Q: What does DFT (PBEsol) give for the neutral arsenic self-interstitial in SrRh6SiAs3 (P-6m2) (33-atom simulation cell)?
A: The electronic density of states near the Fermi level (within about 0.4 eV) is 0.446 states/eV per atom.

Task: estimate the r2SCAN meta-GGA result for neutral antisite selenium on the lead sublattice (site 2 of 3) in Pb3SnSSe3 (R3m) (32-atom simulation cell).
Answer: mean outward NN displacement Δr around the defect 0.055 Å and largest displacement of a host atom 0.137 Å